compound	system	functional	remark	Zr 3d5/2 CLS relative to the substrate component [eV]
hydroxylated monoclinic ZrO2(-111) surface (4.5 bridging OH/nm²)	surface Zr atom (bonded to 6 O, and to O of the adsorbate; 1.5 Å below the adsorbate-free surface's top heavy atom) beside intact adsorbed EtCOOH, coverage 0.75 per nm²	PBEsol ΔSCF on r²SCAN+rVV10 geometries	its lab check passed, but had no case like this; at best metastable, as a reacted form is lower; a bond of the surface opens; less sure for a transition metal in a compound	0.10